LaSbTe (I4/mmm) was studied in r2SCAN+rVV10, where its occupied Sb 5p band centre relative to EF equals -2.43 eV, its number of 5s electrons per tellurium atom in filled states equals 1.7, its occupied Te 5s band centre relative to EF equals -10.46 eV, its number of 5p electrons per tellurium atom in filled states equals 4.5 and its occupied Te 5p band centre relative to EF equals -2.13 eV.
FrEuMnSe3 (Cmcm) was studied in r2SCAN+rVV10, where its occupied Se 4p band centre relative to EF equals -2.10 eV.
La4Bi2PTe (P2/m) was studied in r2SCAN+rVV10, where its occupied Te 5p band centre relative to EF equals -3.86 eV.
Cu2AlSeS2 (Cc) was studied in DFT (r2SCAN), where its occupied S 3p band centre relative to EF equals -3.95 eV.